First-principles data

Calculations on a (110)-oriented surface of Au1 Hf1 Pt2 in P4/mmm (slab thickness = 7.3 Å) with r²SCAN yield a surface energy of 1.42 J/m2. Calculations on the (11-20) surface of SrPdNiZn in R3m (4.3 Å film) with LDA (remark: doubtful: it includes the strain energy of another functional's geometry) yield a surface energy of 1.44 J/m2. Calculations on a (100)-oriented surface of Al3 Ir1 in P4₂/mnm (slab thickness = 9.8 Å) with r²SCAN yield a surface energy of 1.97 J/m2. Calculations on a (110)-oriented surface of Ga4 Rh1 Sc5 in P4/mmm (slab thickness = 7.0 Å) with r²SCAN yield a surface energy of 1.36 J/m2. Calculations on a (110)-oriented surface of Ir2 Pt1 Ti3 in P4/mmm (slab thickness = 8.1 Å) with r2SCAN+SOC (remark: doubtful: it includes the strain energy of another functional's geometry) yield a surface energy of 2.29 J/m2. Calculations on a (112̄0)-oriented surface of Ge1 Ir1 Ti1 in P6̄m2 (slab thickness = 4.2 Å) with HSEsol (remark: doubtful: it includes the strain energy of another functional's geometry) yield a surface energy of 2.23 J/m2. With LDA, we obtain for a (112̄0)-oriented surface of CdCN₂ (cadmium cyanamide) in R3̄m (slab thickness = 8.8 Å) (remark: doubtful: it includes the strain energy of another functional's geometry) a surface energy of 0.60 J/m2. Calculations on a (001)-oriented surface of Ag2 Ga2 Zn3 in C2/m (slab thickness = 13.0 Å) with r²SCAN yield a surface energy of 0.65 J/m2. With r2SCAN+rVV10, we obtain for the (101) surface of Al8Si in I4/mmm (10.8 Å film) a surface energy of 1.22 J/m2. With MS0, we obtain for a (001)-oriented surface of As1 Ta1 Te1 in Immm (slab thickness = 12.9 Å) (remark: doubtful: it includes the strain energy of another functional's geometry) a surface energy of 1.22 J/m2. Calculations on a (101̄0)-oriented surface of Ag1 Al5 in P3̄m1 (slab thickness = 12.4 Å) with PET-OMAD-S (machine-learned potential) yield a surface energy of 1.04 J/m2. Calculations on a (010)-oriented surface of In1 N1 O1 Zn1 in Pmc2₁ (slab thickness = 17.4 Å) with r2SCAN+D4 yield a surface energy of 1.90 J/m2. Calculations on a (100)-oriented surface of B4 Zr3 in Immm (slab thickness = 8.0 Å) with r2SCAN+rVV10 yield a surface energy of 3.14 J/m2. With r2SCAN+SOC, we obtain for a (101)-oriented surface of Cu1 Ga1 Hf4 in P4/mcc (slab thickness = 8.1 Å) (remark: doubtful: it includes the strain energy of another functional's geometry) a surface energy of 1.93 J/m2. Calculations on the (11-20) surface of La2ZnCrO6 in R-3 (11.1 Å film) with HSE (remark: doubtful: it includes the strain energy of another functional's geometry) yield a surface energy of 0.90 J/m2. With r²SCAN, we obtain for a (001)-oriented surface of Co2 Ni8 Zn1 in C2/m (slab thickness = 10.6 Å) a surface energy of 2.67 J/m2.